the aqueous cleavage of the Sc-O bond of ScCl2(H2O)-OSc(OH)2(H2O) (a cluster model of Sc2O3) by H3PO4, 3 further explicit waters, etchant at 1 mol/L, a path on which the metal first binds the new group
functional: ωB97M-V/SMD//B3LYP-D4
remark: this method missed its lab check; the metal has fewer neighbors than in many solids, so may react far more easily than its film; the metal may hold too few waters; ωB97M-V's barriers on metals are below measured ones; forms with a further bridge, which can be much lower, were left out
free energy of activation ΔG_act (25 °C, max. rise from reactants or any prior minimum): 46.3 kJ/mol
log10 of the reaction rate per bond in 1/s from the Eyring equation at 25 °C with 1 M etchant: 4.7

oxidative attack of aqueous HO2⁻ on the Si–Ge bond of the Si(GeH3)(OH)2–GeH3 cluster model of SiGe, 4 additional explicit water molecules, 1 M etchant, stepwise oxidation
functional: ωB97M-V/SMD//B3LYP-D4
remark: this method missed its lab check; ωB97M-V's barriers for Ge and SiGe are far above those from measured etch rates
free energy of activation ΔG_act (25 °C, max. rise from reactants or any prior minimum): 35.1 kJ/mol
log10 of the reaction rate per bond in 1/s from the Eyring equation at 25 °C with 1 M etchant: 6.6
common logarithm of the per-bond second-order rate constant k2 in L mol⁻¹ s⁻¹ (Eyring theory, 25 °C, infinite dilution): 9.4

H3PO4-assisted hydrolysis of the Si–N bond in the silicon nitride cluster model Si(NH2)2F-NH2 in aqueous solution, associative alternative to the lowest reaction path identified, at 1 M etchant with 3 more explicit waters
functional: ωB97M-V/C-PCM//B3LYP-D4
remark: this method missed its lab check; ωB97M-V's Si-N barriers are far below those from measured etch rates
free energy of activation ΔG_act (25 °C, max. rise from reactants or any prior minimum): 68.4 kJ/mol

cleavage of the In–O bond by H2SO4 in water for the In(OH)2(H2O)-OIn(OH)2(H2O) cluster model of In2O3, 3 additional explicit water molecules, 1 M pre-associated etchant, alternative to the lowest pathway found, incoming group binds to the metal first
functional: ωB97M-V/C-PCM//B3LYP-D4
remark: this method missed its lab check; the metal has fewer neighbors than in many solids, so may react far more easily than its film; the metal may hold too few waters; ωB97M-V's barriers on metals are below measured ones; forms with a further bridge, which can be much lower, were left out
free energy of activation ΔG_act (25 °C, max. rise from reactants or any prior minimum): 75.0 kJ/mol

aqueous cleavage of the Si-O bond of Si(OH)3-OH by F⁻ with NH4⁺, 3 extra explicit H2O, [preassociated etchant] = 1 M, associative alternative to the lowest-energy path found
functional: ωB97M-V/SMD//B3LYP-D4
remark: this method missed its lab check; a structure keeps a stray imaginary mode
free energy of activation ΔG_act (25 °C, max. rise from reactants or any prior minimum): 51.4 kJ/mol

cleavage of the Al–As bond by HF in water for the Al(OH)2(H2O)-AsH2 cluster model of AlAs, 1 M etchant, 3 more waters treated explicitly, bond from the metal to the incoming group forms first
functional: ωB97M-V/SMD//B3LYP-D4
remark: this method missed its lab check; the metal has fewer neighbors than in many solids, so may react far more easily than its film; the metal may hold too few waters; ωB97M-V's barriers on metals are below measured ones
free energy of activation ΔG_act (25 °C, max. rise from reactants or any prior minimum): 52.7 kJ/mol
log10 of the reaction rate per bond in 1/s from the Eyring equation at 25 °C with 1 M etchant: 3.6

aqueous cleavage of the Ga-O bond of Ga(OH)2(H2O)-OSn(OH)3 (a cluster model of an oxide of In, Ga, Zn or Sn, such as IGZO or ITO) by H2O2 (keeping its O-O bond), 1 M etchant, 3 more waters treated explicitly, direct channel with no intermediate adduct, distinct from the lowest-lying path found
functional: PBE0-D3(BJ)/SMD//B3LYP-D4
remark: this method missed its lab check; the metal has fewer neighbors than in many solids, so may react far more easily than its film; the metal may hold too few waters; ωB97M-V's barriers on metals are below measured ones; forms with a further bridge, which can be much lower, were left out
free energy of activation ΔG_act (25 °C, max. rise from reactants or any prior minimum): 45.8 kJ/mol

the aqueous cleavage of the Sc-O bond of Sc(OH)2(H2O)-OSi(OH)3 (a cluster model of a silicate of Sc) by HCl, 3 further explicit waters, etchant at 1 mol/L, its parts already together, an alternative to the lowest path found, a path on which the metal first binds the new group
functional: ωB97M-V/C-PCM//B3LYP-D4
remark: this method missed its lab check; the metal has fewer neighbors than in many solids, so may react far more easily than its film; the metal may hold too few waters; ωB97M-V's barriers on metals are below measured ones; forms with a further bridge, which can be much lower, were left out
free energy of activation ΔG_act (25 °C, max. rise from reactants or any prior minimum): 60.6 kJ/mol